Calculations on Tb4CdO4Cl6 [No. 164] with vdW-DF-cx yield a theoretical density of 5.49 g/cm³. Calculations on ScRh3O6 [C2/m] with r2SCAN meta-GGA yield a theoretical density of 6.54 g/cm³ and a cohesion energy of 5.29 eV/atom.